According to r2SCAN meta-GGA, monoclinic intermetallic Au3CuSn4 [P2/m, no. 10] (uniaxially strained by +3% along [001]) has a first-shell Au bond distance (max.) of 2.978 Å and a mean lateral strain ε_lat of -1.224 %. At the DFT (PBEsol) level, a sheet of SnCuO2 (tin copper oxide) (uniaxial strain of +4.5% in the sheet plane, transverse to the shortest primitive vector, no Poisson relaxation) (remark: doubtful) shows a N(E) within ~0.2 eV of EF of 0.385 states/eV per atom.